With r²SCAN, we obtain for Ba2Mg5Ag5 (Pmmm) a plasma frequency of 4.52 eV, a rms Fermi velocity of 6.42 ×10⁵ m/s, a resistivity times mean free path of 17.2 ×10⁻¹⁶ Ω m², a lowest plasma frequency of 3.65 eV, a highest plasma frequency of 5.78 eV and a resistivity times mean free path along best axis of 11.5 ×10⁻¹⁶ Ω m². Calculations on HfCoRh4Zn2 (P4/mmm) with r²SCAN yield a plasma frequency of 2.03 eV, a rms Fermi velocity of 1.76 ×10⁵ m/s, a resistivity times mean free path of 27.6 ×10⁻¹⁶ Ω m², a lowest plasma frequency of 1.71 eV, a highest plasma frequency of 2.17 eV and a resistivity times mean free path along best axis of 24.4 ×10⁻¹⁶ Ω m².